Relaxed structures from a DFT study of Mn on Al's site at the Al core of the 90° Shockley partial in AlAs (F-43m)

They can include metastable forms and reference structures, such as a clean host or a free molecule. Learned potentials proposed many of the starting structures, and made any amorphous part.

The defect in the dipole's cell (Al287As288Mn, net moment 4 μB), relaxed in r2SCAN:
576
Lattice="19.6482 -19.728 0.0167 22.0094 19.728 -0.0284 0 0 16.0645" pbc="T T T"
Al 18.005 -12.73 0.008
As 10.99 -10.264 0.019
As 17.977 -10.267 0.006
Al 27.215 -9.475 0.011
Al 20.301 -9.447 0.006
As 20.341 -6.984 0.007
As 27.231 -7.014 0.011
Al 22.661 -6.16 0.006
Al 29.539 -6.227 0.029
Al 8.611 -6.127 0.011
As 29.606 -3.756 0.022
As 36.278 -3.801 -0.007
As 8.521 -3.673 0.006
As 22.794 -3.695 0.003
Al 3.816 -2.861 0.001
Al 18.212 -2.866 0.003
Al 25.118 -2.866 -0.004
As 18.571 -0.423 0.005
Al 1.101 0.42 0.005
As 35.472 2.832 0.008
As 21.2 2.876 0
Al 23.527 3.715 -0.003
Al 16.685 3.75 0.002
As 30.653 6.119 0.038
As 16.749 6.193 0.016
As 23.637 6.173 0.002
Al 12.154 6.967 -0.008
Al 19.044 6.998 0.006
Al 25.965 6.99 0.006
Al 32.989 6.976 0.003
As 12.152 9.41 -0.002
As 19.065 9.451 0.01
As 26.001 9.453 0.001
Al 14.452 10.206 0.034
Al 21.365 10.281 -0.001
Al 28.327 10.28 0.01
As 21.324 12.742 -0.007
As 28.3 12.745 -0.01
Al 16.718 13.476 0
Al 23.631 13.569 -0.013
Al 18.884 16.827 -0.024
As 3.441 -0.414 0.059
Al 30.636 3.636 0.1
As 14.429 12.656 0.078
Al 31.921 -3.026 0.233
Al 13.991 0.591 0.222
As 32.478 -0.615 0.744
Al 11.653 0.615 1.271
As 34.78 -0.621 1.75
As 12.254 -3.561 1.86
As 28.853 -0.477 1.944
Al 24.374 0.429 1.937
As 10.958 2.873 1.911
Al 6.45 3.774 1.908
As 16.973 -16.843 2.01
Al 19.287 -16.011 2.013
As 19.17 -13.555 2.013
As 26.059 -13.514 1.987
Al 14.478 -12.757 2.018
Al 21.483 -12.734 2.011
As 14.476 -10.275 2.012
As 21.45 -10.275 2.011
As 28.34 -10.313 2.013
Al 30.648 -9.544 2.022
Al 9.831 -9.398 2.031
Al 16.814 -9.445 2.016
Al 23.759 -9.449 2.015
As 30.642 -7.104 2.022
As 16.857 -6.976 2.02
As 23.79 -6.991 2.012
As 9.845 -6.906 2.017
Al 19.196 -6.158 2.016
Al 26.101 -6.191 2.012
Al 12.193 -6.049 1.953
As 5.036 -3.664 2.018
As 19.333 -3.695 2.02
As 26.199 -3.726 2.004
Al 35.15 -3.054 2.019
Al 21.672 -2.859 2.007
Al 28.504 -2.938 2.02
Al 7.367 -2.799 2.046
Al 14.701 -2.814 1.987
As 22.023 -0.408 1.99
Al 4.649 0.441 2.035
Al 17.526 0.411 2.046
Al 39.323 0.433 1.966
As 4.194 2.875 1.972
As 17.769 2.869 2.012
As 24.698 2.879 1.995
Al 34.197 3.588 2.02
Al 20.071 3.705 2.012
Al 27.063 3.683 2.004
Al 13.198 3.769 1.964
As 34.149 6.085 2.001
As 13.278 6.208 2.018
As 20.179 6.164 2.013
As 27.143 6.152 2.01
Al 8.735 6.959 2.012
Al 15.585 6.972 2.023
Al 22.486 7 2.011
Al 29.487 6.965 2.05
As 15.606 9.419 2.038
As 22.523 9.463 2.008
As 29.516 9.451 2.02
Al 17.901 10.245 2.019
Al 24.84 10.292 2.007
As 17.866 12.701 2.018
As 24.813 12.758 1.998
Al 20.156 13.545 2.002
Al 27.134 13.598 1.999
As 20.04 16.006 1.986
Al 22.328 16.851 1.98
As 21.995 19.307 1.98
Al 32.931 -6.319 2.127
As 15.241 -0.416 2.081
As 7.041 -0.344 2.139
As 31.766 2.782 2.155
As 32.891 -3.879 2.268
Al 31.082 0.41 2.478
As 11.691 -0.361 3.645
Al 11.183 -2.754 3.929
As 38.117 -0.425 3.915
Al 27.705 0.415 3.9
Al 35.739 0.417 3.885
As 20.441 -16.847 4.018
Al 22.743 -16.016 4.018
As 15.676 -13.564 4.02
As 22.625 -13.563 4.02
Al 18.004 -12.737 4.02
Al 24.926 -12.745 4.016
As 10.993 -10.273 4.032
As 17.98 -10.275 4.019
As 24.886 -10.292 4.019
Al 20.303 -9.454 4.019
Al 27.195 -9.508 4.015
Al 13.317 -9.397 4.012
As 27.187 -7.064 4.019
As 20.345 -6.993 4.018
As 13.339 -6.906 3.99
Al 29.501 -6.349 4.028
Al 22.661 -6.162 4.017
Al 15.7 -6.12 4.026
Al 8.685 -6.018 4.028
As 29.493 -3.926 4.011
As 36.283 -3.78 4.049
As 15.804 -3.654 4.035
As 22.789 -3.702 4.012
As 8.714 -3.505 4.026
Al 3.802 -2.863 4.017
Al 18.188 -2.85 4.024
Al 25.107 -2.88 4.008
As 3.464 -0.41 4.004
As 25.404 -0.423 3.978
Al 1.135 0.43 3.991
Al 14.031 0.417 4.039
Al 20.919 0.424 4.029
As 28.216 2.84 4.034
As 14.318 2.876 3.965
As 21.214 2.877 4.015
As 35.45 2.859 4.007
As 7.392 3.036 3.983
Mn 9.809 3.549 4.03
Al 16.62 3.685 4.009
Al 23.541 3.712 4.006
Al 37.793 3.703 3.984
As 9.832 6.088 4.001
As 16.72 6.145 4.026
As 23.651 6.177 4.013
Al 12.099 6.959 4.02
Al 19.022 6.971 4.019
Al 25.979 7.004 4.015
Al 32.991 6.964 4.017
As 12.137 9.412 4.024
As 19.055 9.429 4.021
As 26.024 9.477 4.012
Al 21.356 10.27 4.016
Al 28.354 10.322 4.019
As 21.319 12.732 4.009
As 28.36 12.809 4.004
Al 16.716 13.488 4.034
Al 23.625 13.563 4.003
As 23.506 16.023 3.989
Al 18.88 16.848 3.984
As 18.576 -0.408 4.083
As 30.649 6.112 4.081
Al 14.449 10.185 4.051
As 14.443 12.627 4.093
Al 7.983 0.732 4.18
Al 30.623 3.629 4.15
Al 31.703 -3.051 4.271
As 31.19 -0.629 4.803
Al 10.478 0.725 5.465
As 28.879 -0.622 5.781
As 34.807 -0.484 5.925
Al 39.305 0.423 5.931
As 16.955 -16.851 6.02
Al 19.277 -16.022 6.025
As 19.162 -13.563 6.03
As 26.058 -13.508 6.047
Al 14.513 -12.719 6.028
Al 21.477 -12.742 6.031
As 21.443 -10.282 6.03
As 28.337 -10.291 6.027
As 14.492 -10.249 6.016
Al 23.751 -9.459 6.023
Al 30.645 -9.518 6.045
Al 9.831 -9.402 6.04
Al 16.828 -9.437 6.025
As 16.871 -6.976 6.019
As 23.775 -7.004 6.027
As 9.843 -6.909 6.035
Al 19.206 -6.158 6.025
Al 26.087 -6.22 6.028
Al 12.191 -6.058 6.018
As 26.16 -3.766 6.025
As 5.023 -3.683 6.019
As 19.343 -3.701 6.02
As 12.249 -3.568 6.013
Al 28.468 -3.044 6.007
Al 21.68 -2.864 6.022
Al 35.126 -2.95 6.037
Al 7.347 -2.812 6.014
As 22.04 -0.416 6.028
Al 4.527 0.442 6.027
Al 24.357 0.44 6.006
As 4.189 2.887 6.035
As 17.748 2.869 6.023
As 24.684 2.889 6.021
Al 20.063 3.696 6.017
Al 27.034 3.706 6.019
Al 34.274 3.699 6.05
Al 13.336 3.755 6.01
As 13.299 6.197 6.012
As 20.175 6.159 6.025
As 27.134 6.17 6.029
As 34.196 6.163 6.024
Al 8.729 6.984 5.97
Al 15.598 6.979 6.037
Al 22.486 6.992 6.02
As 22.522 9.456 6.021
As 29.512 9.467 6.034
Al 17.91 10.239 6.03
Al 24.839 10.284 6.019
As 17.88 12.69 6.029
As 24.809 12.749 6.01
Al 20.161 13.555 6.015
Al 27.129 13.583 6.007
As 20.043 16.019 5.995
Al 22.333 16.861 5.994
As 22.013 19.32 5.964
As 30.641 -7.075 6.056
Al 32.941 -6.309 6.112
Al 14.665 -2.788 6.059
As 6.84 -0.384 6.059
Al 17.366 0.424 6.068
As 11.083 2.971 6.072
Al 6.453 3.778 6.059
Al 29.476 6.988 6.064
As 15.613 9.424 6.057
As 32.909 -3.866 6.198
As 14.969 -0.34 6.17
As 31.944 2.834 6.173
Al 32.595 0.454 6.488
As 10.2 -0.401 7.687
Al 10.844 -2.788 7.928
Al 27.944 0.42 7.916
Al 35.963 0.398 7.884
As 20.418 -16.854 8.04
As 15.678 -13.555 8.04
As 22.626 -13.556 8.042
Al 18.005 -12.731 8.04
Al 24.916 -12.692 8.037
As 17.978 -10.268 8.038
As 24.894 -10.244 8.037
Al 27.21 -9.463 8.03
Al 13.326 -9.424 8.029
Al 20.302 -9.448 8.038
As 13.369 -6.95 8.004
As 20.342 -6.985 8.038
As 27.23 -7.006 8.039
Al 22.662 -6.16 8.036
Al 8.615 -6.123 8.046
Al 15.72 -6.143 8.028
As 36.28 -3.798 8.025
As 8.524 -3.664 8.044
As 15.853 -3.687 8.022
As 22.796 -3.695 8.034
Al 3.823 -2.857 8.038
Al 18.214 -2.865 8.031
Al 25.119 -2.866 8.026
As 18.577 -0.422 8.02
As 25.563 -0.419 7.954
As 38.267 -0.434 7.969
Al 1.123 0.422 8.026
Al 20.898 0.427 8.013
As 35.472 2.832 8.039
As 7.637 2.9 8.012
As 21.202 2.878 8.029
As 28.246 2.861 8.006
As 14.446 3.023 8.045
Al 23.529 3.716 8.027
Al 37.798 3.711 8.014
Al 9.902 3.781 8.01
Al 16.72 3.764 8.049
As 9.852 6.221 8.001
As 16.763 6.206 8.046
As 23.639 6.175 8.033
Al 12.162 6.98 8.023
Al 19.056 7.007 8.038
Al 25.967 6.992 8.038
Al 32.989 6.976 8.035
As 12.155 9.421 8.029
As 19.072 9.459 8.041
As 26.003 9.457 8.032
Al 21.371 10.287 8.03
Al 28.329 10.284 8.042
As 21.329 12.748 8.024
As 28.303 12.751 8.024
Al 16.721 13.48 8.032
Al 23.636 13.574 8.019
As 23.52 16.034 8.004
Al 18.886 16.829 8.007
Al 22.711 -16.016 8.053
As 10.99 -10.263 8.053
Al 29.54 -6.225 8.057
As 29.606 -3.754 8.053
As 3.477 -0.406 8.067
Al 7.929 0.436 8.083
Al 30.636 3.636 8.131
As 30.652 6.119 8.07
Al 14.456 10.213 8.066
As 14.431 12.661 8.11
Al 31.922 -3.024 8.264
Al 13.981 0.63 8.276
As 32.478 -0.614 8.776
Al 11.657 0.624 9.38
As 34.781 -0.619 9.781
As 12.263 -3.573 9.883
As 16.97 -16.843 10.043
Al 19.282 -16.012 10.049
As 19.169 -13.555 10.046
As 26.062 -13.516 10.027
Al 14.478 -12.757 10.049
Al 21.481 -12.731 10.047
As 14.476 -10.276 10.043
As 21.449 -10.272 10.045
As 28.335 -10.273 10.04
Al 30.653 -9.529 10.049
Al 16.814 -9.445 10.046
Al 23.757 -9.445 10.048
As 16.858 -6.976 10.049
As 23.789 -6.988 10.045
Al 19.196 -6.157 10.046
Al 26.1 -6.189 10.044
Al 12.195 -6.058 9.98
As 19.334 -3.694 10.049
As 26.198 -3.724 10.037
Al 21.673 -2.858 10.037
Al 14.708 -2.811 10.014
As 28.852 -0.476 9.977
As 22.025 -0.407 10.017
Al 24.375 0.429 9.968
Al 39.329 0.434 9.992
As 4.223 2.875 10.028
As 10.977 2.934 9.998
As 24.7 2.879 10.026
Al 20.087 3.707 10.048
Al 27.063 3.683 10.036
Al 6.486 3.766 9.995
Al 13.245 3.797 10.017
As 34.148 6.085 10.033
As 13.299 6.232 10.049
As 20.184 6.167 10.046
As 27.143 6.153 10.042
Al 8.715 7.016 10.004
Al 22.491 7.002 10.044
As 22.525 9.465 10.041
Al 24.841 10.293 10.04
As 24.813 12.757 10.031
Al 20.159 13.548 10.034
Al 27.134 13.596 10.035
As 20.041 16.008 10.017
Al 22.329 16.852 10.011
As 22.003 19.308 9.998
Al 9.83 -9.396 10.064
As 30.644 -7.093 10.053
As 9.844 -6.903 10.051
As 5.034 -3.668 10.055
Al 35.151 -3.051 10.05
Al 28.505 -2.937 10.052
Al 7.36 -2.79 10.087
As 15.275 -0.418 10.086
Al 4.641 0.431 10.077
Al 17.551 0.411 10.064
As 17.791 2.869 10.054
Al 34.196 3.588 10.05
Al 15.607 6.986 10.054
Al 29.487 6.966 10.082
As 15.614 9.431 10.07
As 29.516 9.452 10.051
Al 17.909 10.252 10.051
As 17.87 12.707 10.05
Al 32.934 -6.313 10.159
As 7.016 -0.342 10.2
As 31.765 2.783 10.186
As 32.893 -3.874 10.301
Al 31.081 0.411 10.51
As 11.803 -0.391 11.688
As 38.121 -0.423 11.943
Al 27.703 0.415 11.933
Al 35.741 0.417 11.916
Al 13.318 -9.398 12.043
As 13.34 -6.909 12.021
As 29.493 -3.923 12.044
As 22.788 -3.699 12.045
Al 25.107 -2.881 12.042
Al 11.207 -2.758 11.954
As 3.439 -0.42 12.035
As 25.402 -0.423 12.012
Al 1.121 0.425 12.021
As 14.336 2.863 12.005
As 35.447 2.859 12.039
As 7.56 3.021 12.025
Al 16.632 3.686 12.045
Al 23.547 3.712 12.04
Al 37.788 3.703 12.015
Al 9.864 3.791 12.005
As 9.855 6.234 12.008
As 23.653 6.177 12.046
Al 25.98 7.004 12.048
Al 32.991 6.964 12.049
As 26.025 9.477 12.045
Al 21.355 10.269 12.049
As 21.316 12.729 12.042
As 28.363 12.81 12.037
Al 23.622 13.559 12.036
As 23.499 16.017 12.022
Al 18.882 16.85 12.016
As 20.437 -16.849 12.051
Al 22.739 -16.019 12.054
As 15.674 -13.563 12.052
As 22.625 -13.563 12.053
Al 18.002 -12.735 12.052
Al 24.926 -12.739 12.051
As 10.992 -10.273 12.064
As 17.978 -10.273 12.051
As 24.883 -10.287 12.052
Al 20.301 -9.45 12.052
Al 27.188 -9.498 12.053
As 27.186 -7.057 12.054
As 20.343 -6.989 12.05
Al 29.501 -6.345 12.061
Al 22.66 -6.159 12.05
Al 15.701 -6.122 12.055
Al 8.687 -6.005 12.062
As 36.286 -3.775 12.081
As 15.808 -3.657 12.062
As 8.718 -3.488 12.064
Al 3.793 -2.871 12.052
Al 18.191 -2.851 12.055
As 18.588 -0.411 12.109
Al 14.098 0.394 12.061
Al 20.926 0.423 12.06
As 28.215 2.84 12.066
As 21.223 2.876 12.051
As 16.725 6.146 12.06
As 30.649 6.112 12.113
Al 12.156 7.01 12.053
Al 19.026 6.971 12.052
As 12.149 9.448 12.057
As 19.055 9.429 12.054
Al 14.463 10.202 12.085
Al 28.355 10.323 12.052
As 14.449 12.64 12.127
Al 16.722 13.495 12.067
Al 30.622 3.629 12.182
Al 31.704 -3.049 12.304
Al 8.047 0.623 12.285
As 31.19 -0.628 12.836
Al 10.372 0.608 13.383
As 28.878 -0.622 13.814
As 14.491 -10.247 14.05
Al 12.193 -6.06 14.049
As 5.01 -3.7 14.05
As 12.257 -3.575 14.046
Al 28.468 -3.044 14.042
As 34.81 -0.483 13.957
Al 24.355 0.44 14.041
Al 39.301 0.422 13.964
As 4.209 2.878 14.049
As 10.982 2.931 13.97
Al 13.271 3.716 14.022
As 13.289 6.17 14.045
Al 8.718 6.998 14.035
As 24.801 12.74 14.043
Al 20.158 13.55 14.048
Al 27.121 13.573 14.039
As 20.038 16.015 14.028
Al 22.327 16.857 14.027
As 22.004 19.316 13.998
As 16.948 -16.852 14.051
Al 19.267 -16.022 14.053
As 19.16 -13.562 14.061
As 26.059 -13.521 14.072
Al 14.512 -12.718 14.061
Al 21.475 -12.74 14.061
As 21.441 -10.28 14.061
As 28.338 -10.283 14.062
Al 23.749 -9.456 14.057
Al 30.648 -9.513 14.085
Al 9.831 -9.401 14.071
Al 16.826 -9.435 14.058
As 30.641 -7.071 14.091
As 16.869 -6.974 14.053
As 23.774 -7.001 14.06
As 9.844 -6.909 14.065
Al 32.942 -6.307 14.147
Al 19.204 -6.157 14.058
Al 26.087 -6.221 14.066
As 26.16 -3.766 14.059
As 19.341 -3.699 14.055
Al 21.679 -2.863 14.057
Al 35.126 -2.949 14.07
Al 7.323 -2.806 14.052
Al 14.672 -2.798 14.088
As 6.744 -0.409 14.108
As 22.036 -0.415 14.066
Al 4.473 0.419 14.079
Al 17.389 0.418 14.101
As 17.753 2.865 14.057
As 24.685 2.888 14.056
Al 20.066 3.694 14.052
Al 27.035 3.706 14.053
Al 34.274 3.699 14.083
Al 6.483 3.759 14.055
As 20.173 6.157 14.06
As 27.135 6.17 14.062
As 34.196 6.163 14.056
Al 15.59 6.964 14.07
Al 22.484 6.99 14.054
Al 29.476 6.987 14.097
As 15.608 9.413 14.09
As 22.519 9.452 14.055
As 29.512 9.466 14.066
Al 17.906 10.233 14.063
Al 24.835 10.278 14.052
As 17.877 12.685 14.062
As 32.91 -3.864 14.231
As 15.011 -0.358 14.199
As 31.943 2.834 14.206
Al 32.596 0.454 14.521
As 10.212 -0.423 15.662
Al 27.943 0.42 15.95
Al 35.963 0.397 15.919
As 13.366 -6.947 16.041
Al 10.84 -2.788 15.953
As 25.562 -0.419 15.989
As 38.267 -0.435 16.004
As 7.631 2.883 16.026
As 28.246 2.86 16.039
Al 9.904 3.745 15.997
Al 37.797 3.711 16.048
As 9.85 6.192 16.036
As 23.514 16.028 16.037
As 20.413 -16.855 16.062
Al 22.707 -16.018 16.056
As 15.677 -13.555 16.072
As 22.626 -13.557 16.067
Al 24.918 -12.695 16.063
As 24.895 -10.247 16.066
Al 13.325 -9.421 16.064
Al 15.719 -6.144 16.064
As 15.851 -3.688 16.061
Al 7.936 0.414 16.06
Al 20.893 0.425 16.054
As 14.408 2.998 16.054
